* O at the (114)[11̄0] Σ9 STGB of bcc Mo, interstitial, 4.75 solute atoms per nm²: r²SCAN minimum O–Mo separation 2.07 angstrom, QTAIM (Bader) atomic charge of the O solute -1.23 e, additional expansion perpendicular to the boundary plane vs. the clean boundary 0.26 angstrom
* dried amorphous SiO₂ surface with strained, exposed Si and a free OH density of 1.4 nm⁻², surface Si atom (bonded to 3 O, and to Cl of the adsorbate; 1.5 Å below the adsorbate-free surface's top heavy atom) beside reacted BCl3 (split into BCl2 (on O) and Cl (on Si)), coverage 0.69 per nm²: HSE06 ΔSCF on r2SCAN+rVV10 geometries (remark: its lab check passed, but had no case like this; one small patch, and a learned potential made the glass; the surface is metastable, as it has a lower form; other products may be lower) EB(Si 2p3/2) (adsorbate-free surface E_vac = 0, calibrated to one experimental line) 109.22 eV, Si 2p3/2 core-level shift with respect to the substrate line 0.37 eV
* reactant complex of the gas-phase reaction Mo(MeCp)(CO)(NO) + B(OH)(OSiH3)2 → MoH(OB(OSiH3)2)(MeCp)(CO)(NO), singlet; second reactant: a molecular model of boron's hydroxyl; surface modeled: silica: PBE0-D3(BJ)//ωB97X-D3(BJ) (remark: not checked against measurements) enthalpy change from the free reactants at 298 K -162.6 kJ mol⁻¹
* wurtzite AlN with B on 8.33% of the cation sites, (0001) film at -1% biaxial strain, one quasi-random Al44B4N48 cell, uniform polarization reversal through the layered hexagonal structure: r2SCAN+rVV10 (remark: not checked against measurements) ferroelectric switching energy barrier 462.1 meV per formula unit, energy offset of the reversed-polarization state from the starting state, without dopant migration 0.0 meV per formula unit
* gaseous AlH2(tBu), name: (tert-butyl)dihydridoaluminium: ωB97M-V//ωB97X-D3(BJ) Al 3p character of the added electron's orbital in the geometry-optimised anion 76 %, Al 3s character of the added electron's orbital in the geometry-optimised anion 11 %, H 1s character of the added electron's orbital in the geometry-optimised anion 6 %, root-mean-square (RMS) radius of the orbital occupied by the extra electron in the geometry-optimized anion 2.3 angstrom
* clean Cu(111), C atom (bonded to H, 2 C and Ru; one of 4 alike) of intact adsorbed tricarbonyl(1,3-cyclohexadiene)ruthenium, coverage 1.14 per nm²: r2SCAN+rVV10 (remark: at best metastable, as a reacted form is lower) carbon–hydrogen bond length 1.09 angstrom, min. C-C bond distance 1.43 angstrom, largest bond length d(C–C) 1.51 angstrom, carbon–ruthenium bond length 2.18 angstrom, vertical offset Δz from the highest non-H atom of the pre-adsorption surface 4.6 angstrom
* gas-phase dissociative electron attachment e⁻ + W(O)Me → WMe⁻ + O: PBE0-D3(BJ)//ωB97X-D3(BJ) (remark: not checked against measurements) thermodynamic threshold (T = 0 K) 6.45 eV
* PO_ads → O_ads + P_ads on Al₃Sc(111), Al/Sc-terminated: optB88-vdW//rev-vdW-DF2 (remark: the same calculation in rev-vdW-DF2 missed its lab check; the saddle has no imaginary mode on a rigid slab) intrinsic activation energy of the surface step, from the adsorbed reactant 0.24 eV
* gas-phase reaction TaO(NEtMe)3 → TaO(NEtMe)2 + NEtMe: ωB97M-V//PBE0-D3(BJ) (remark: not checked against measurements) enthalpy of bond dissociation at 298 K 380.1 kJ mol⁻¹, G(products) − G(reactants) at 298 K and 1 bar 318 kJ mol⁻¹, G(products) − G(reactants) at 500 K and 1 bar 274 kJ mol⁻¹, G(products) − G(reactants) at 700 K and 1 bar 231 kJ mol⁻¹
* the gas-phase dissociative electron attachment e⁻ + Ru(CO)4(NCMe) → Ru(CO)4⁻ + MeCN, NCMe: acetonitrile: ωB97M-V//ωB97X-D3(BJ) (remark: not checked against measurements) thermodynamic threshold (T = 0 K) -0.87 eV
* bare Ru(0001), reaction Hf(OtBu)4 → Hf(OtBu)3* + OtBu* (Hf(OtBu)4 = tetrakis(tert-butoxo)hafnium) at a full inhibitor layer of acetylacetone (enol) (bound by Hacac → C5H7O2* + ½ H2; 2.5 per nm²), 1.57 nm² cell: rev-vdW-DF2//r2SCAN+rVV10 (remark: not checked against measurements; the inhibitors move aside, over an unknown barrier) adsorbed-product state energy with respect to the isolated reactants 0.24 eV
* amorphous In-Ga-Zn oxide (In:Ga:Zn = 3:1:2), O atom (neighbours Ga at 1.86 Å (which has 4 O), In at 2.09 Å (5 O), In at 2.13 Å (5 O)), defect-free, quenched sample 5: r2SCAN ΔSCF (remark: not checked against measurements; a learned potential made the glass) EB(O 1s) − ⟨EB(O 1s, defect-free film)⟩ 0.12 eV
* SiCl₃ on Si-terminated tetragonal MoSi₂(112) with 16.9 preadsorbed F atoms per nm², 1.24 nm² cell: r2SCAN+rVV10//rev-vdW-DF2 (remark: the same calculation in rev-vdW-DF2 missed its lab check on clean surfaces; the surface itself rearranges; the layer rearranges into a higher form than its reference, and a lower one may exist; an adsorbed state may be short-lived; may include a further rebuilding of the surface) adsorption energy relative to that on the clean surface (positive = destabilized) 1.92 eV
* pristine TiN(100) compared to amorphous Si₃N₄ bearing NH₂ (4.3 nm⁻²) and NH (4.3 nm⁻²), initial uptake of tricarbonyl(1,3-cyclohexadiene)ruthenium after the inhibitor bis(dimethylamino)dimethylsilane (100 Pa; a layer with a one-molecule gap in each cell wherever it stays), precursor at 10 Pa: transition-state theory on optB88-vdW//r2SCAN+rVV10 (no better than guessing on published processes) (remark: r2SCAN+rVV10 missed its lab check on sticking probabilities; first steps on ideal surfaces, not a film's selectivity; one patch of a glass that a learned potential made; the slab has a lower form; this approach missed its lab check on selectivity; uptake on TiN(100) is rough) log10(rate on TiN(100) / rate on Si₃N₄) at 250 °C 9.0
* In-doped rocksalt Al₀.₇₅Sc₀.₂₅N with 2.08% of the cation sites substituted, stress-free, one quasi-random Al35Sc12InN48 cell: r2SCAN+rVV10 volume per cation 18.32 Å³
* reaction Ru(acac)3(g) + 2 SiH3Cl(g) → RuSi(s) + 3 CH3CHO(g) + 2 CH3CCH(g) + SiCl2(g) + 3 CO(g) + 7/2 H2(g), acac: acetylacetonate: r2SCAN+rVV10//rev-vdW-DF2 (remark: this method missed its lab check, putting depositions too far uphill) reaction energy from total electronic energies 9.69 eV, ΔG at 200 °C with each gas at 1 bar 1.68 eV, ΔG at 300 °C with each gas at 1 bar 0.20 eV, ΔG at 400 °C with each gas at 1 bar -1.27 eV
* clean (100) surface of TiN, O atom (bonded to C, and to Ti of the surface) of intact adsorbed EtCOOH, coverage 0.86 per nm²: PBEsol ΔSCF on r2SCAN+rVV10 geometries (remark: not checked against measurements; at best metastable, as a reacted form is lower) core-level O 1s binding-energy shift (relative to O bonded to C in gaseous EtCOOH, after adding the adsorbate-free surface's work function) -2.54 eV
* amorphous InGaZnO4 (cooled at 270 K/ps), O atom (bonded to 2 Ga and 1 Zn; 3.68 Å from the defect) at an O vacancy (charge +2; the missing O was bonded to 2 Ga and 1 Zn; nearest metals Ga at 2.1 Å, Ga at 2.7 Å, Zn at 2.7 Å, Ga at 3.4 Å and Zn at 3.9 Å): r²SCAN (remark: such values missed their lab check; a learned potential made the glass) ¹⁷O quadrupole coupling constant (C_Q) 4.42 MHz, EFG asymmetry parameter η 0.87
* dissociation of surface-bound cyclo[CCHCHCHCH] into cyclo[CCCHCHCH]* and H* on TaSi₂(101̄2) terminated by Si: rev-vdW-DF2 (remark: not checked against measurements; the surface itself rearranges) ΔE_rxn (species adsorbed separately) -0.26 eV
* HfSiO₄ (amorphous), reaction Si-O + H2O → Si-OH + H-O of one molecule with one Si-O bond, at one 1.59 Å bond picked for a low transition state, with the attacked Si bonded to 4 O, and the leaving O to 1 Si and 1 Hf at an angle of 117° to the bond: transition-state theory on r2SCAN+rVV10 (remark: not checked against measurements; a learned potential made the glass; other bonds change too; may be several orders of magnitude too high; the search is unsure in glasses with a metal; includes the molecule's move from another atom, where it may react more easily; the attacked bond doesn't fully break; no tunnelling or back reaction) log₁₀ of the elementary-step rate constant in s⁻¹ once the molecule has reached the bond, at 25 °C -10.1
* 4H-SiC (P6₃mc), hydrogen interstitial defect adjacent to a nitrogen interstitial defect, 4H polytype, charge +1, Cs symmetry, local vibrational mode: the highest of 5, mainly a stretch of C-H: PBEsol at r2SCAN's lattice harmonic wavenumber 2836 cm-1
* the gas-phase reaction BH2(NMe2) → BH2 + NMe2: a collision-limit estimate on ωB97M(2)//PBE0-D3(BJ) (remark: not checked against measurements) log10(k∞,max/s⁻¹) at 200 °C -42.3, log10(k∞,max/s⁻¹) at 300 °C -31.5, log10(k∞,max/s⁻¹) at 400 °C -24.0
* diamond-cubic Ge, manganese on a lattice site, in its lowest form at each charge: HSE06 lowest eigenvalue of the elastic dipole tensor in charge state 0 (positive for lattice expansion) -0.3 eV, intermediate principal elastic dipole component, charge 0 (sign convention: positive = expansive) 0.5 eV, largest principal value of the elastic dipole tensor in charge state 0 (positive for lattice expansion) 7.4 eV
* CCHCHCHC* → CHCHCHC* + C* on the Al-terminated θ-CuAl₂ (001) surface: harmonic transition-state theory on optB88-vdW//rev-vdW-DF2 (remark: the same calculation in rev-vdW-DF2 missed its lab check on barriers) decadic logarithm of the forward rate coefficient in s⁻¹ at 200 °C -1.0, decadic logarithm of the forward rate coefficient in s⁻¹ at 300 °C 1.4, decadic logarithm of the forward rate coefficient in s⁻¹ at 400 °C 3.1, log10 of the reverse rate constant in s⁻¹ at 300 °C, per site at unit coverages 7.3
* wurtzite GaN with Sr on 25% of the cation sites and Hf on 25% of the cation sites, stress-free, one quasi-random Ga24Sr12Hf12N48 cell, single domain: HSE06 (remark: the same calculation in r2SCAN+rVV10 missed its lab check) d33,f (clamped film, along c) 9.24 pm/V
* P21/c ZrO₂ co-doped with 3.12% Ta on the cation sublattice and 1.56% N on the anion sublattice, stress-free, one quasi-random Zr31TaO63N cell: r²SCAN (remark: not checked against measurements) shortest cell edge in the pseudocubic setting 5.149 angstrom, intermediate pseudocubic lattice parameter 5.216 angstrom, maximum pseudocubic lattice parameter 5.332 angstrom
* clean NiSi(010) (Pnma setting, b the shortest axis), C atom (in C8H13Pt; bonded to 3 H and C) of reacted Pt(MeCp)Me3 (split into C8H13Pt (on Si) and CH3 (on Si)), coverage 0.89 per nm²: r2SCAN on r2SCAN+rVV10 geometries (remark: the thin slab distorts; the surface is metastable, as it has a lower form; other products may be lower) Bader effective charge of carbon in the ground state 0.17 e
* Mg and Ta co-doped wurtzite AlN (16.7% and 8.33% of cation sites, respectively), (0001) film at +2% biaxial strain, one quasi-random Al36Mg8Ta4N48 cell: r2SCAN+rVV10 (remark: not checked against measurements) static dielectric constant perpendicular to c at fixed strain 8.83, c-axis static dielectric constant, strain-clamped 11.10
* amorphous GaZnO_x (Ga/Zn = 1/1), O atom (bonded to 3 Ga; 3.63 Å from the defect) at interstitial H (charge -1; as H on metal; nearest metals Zn at 1.7 Å, Zn at 1.8 Å, Ga at 2.5 Å, Zn at 3.1 Å and Ga at 3.3 Å): LAK on r2SCAN geometries (remark: such values missed their lab check; a learned potential made the glass; usually not the lowest form at this charge) ¹⁷O quadrupole coupling constant (C_Q) 4.95 MHz
* monoclinic ZrO₂, tungsten at the zirconium position, net spin 0 μB at charge +2 and 1 μB at charge +1: r²SCAN (remark: this method missed its lab check) double donor level (2+/+) above Ev 2.37 eV, double donor level (2+/+) below Ec 1.78 eV
* amorphous InGaZnO_x (In/Ga/Zn molar ratio 4/1/1), O atom (bonded to 3 In and 1 Zn; 3.55 Å from the defect) at an O vacancy (charge +2; the missing O was bonded to 2 In and 2 Ga; nearest metals Ga at 2.2 Å, In at 2.3 Å, In at 2.5 Å, Ga at 2.8 Å and Zn at 3.3 Å): LAK on r2SCAN geometries (remark: such values missed their lab check; a learned potential made the glass; includes a lasting rearrangement of the glass) ¹⁷O quadrupole coupling constant (C_Q) 2.92 MHz
* Σ57(871)[1̄11] STGB in bcc Ta: RPBE (remark: the same calculation in r2SCAN missed its lab check; may depend on the cell's size) γGB 0.872 J/m2